DFT results

crystal, system, functional, remark, Zr–C distance for the 3 nearest C atoms among the neighbors of Zr and of its initial site [angstrom], longitudinal force constant between Zr and each of the 3 nearest C atoms neighboring it or its starting site [eV/Å²], Zr–Si distance for the 3 nearest Si atoms among the neighbors of Zr and of its initial site [angstrom], longitudinal force constant between Zr and each of the 3 nearest Si atoms neighboring it or its starting site [eV/Å²], d(Zr–Si) for the 4th closest Si atom among the neighbours of Zr and of its initial site [angstrom], Zr–Si stretching force constant for the 4th nearest Si among the neighbors of Zr and of its initial site [eV/Å²]
3C-SiC, "Zr_C defect, charge state +2, Zr relaxed off-center, resembling an interstitial–vacancy pair", DFT (PBEsol), "from a small supercell, whose images affect the defect strongly", 2.19, 10.0, 2.36, 17.3, 2.98, 1.9